Computed values

r²SCAN run on Al2GeS in I-42d, under biaxial strain of -0.5% in the (110) plane (remark: without LO-TO splitting) finished: ω_max(Γ) = 402 1/cm
SevenNet-0+D3(BJ) (machine-learned potential) run on MgSc2GeO6 in R3 finished: Voigt–Reuss–Hill shear modulus = 79.38 GPa, polycrystalline Young's modulus (Hill) = 205.3 GPa, second-order elastic constant C11 = 303.6 GPa, second-order elastic constant C12 = 146.8 GPa, second-order elastic constant C13 = 100.0 GPa, second-order elastic constant C33 = 222.2 GPa
r²SCAN+D3(BJ)-ATM+SOC run on In4Al3P7 in R3m finished: cell volume per atom = 23 Å³ per atom
PET-MAD-S 1.6 (machine-learned potential) run on Ga5AlN5As in P3m1 finished: second-order elastic constant C44 = 71.88 GPa, Poisson's ratio (Voigt–Reuss–Hill average) = 0.285, Vickers hardness HV from an empirical formula = 11.45 GPa, longitudinal sound velocity vl (polycrystalline) = 6.684 km/s, shear sound speed (polycrystalline) = 3.664 km/s, Debye temperature from elastic constants = 520.5 K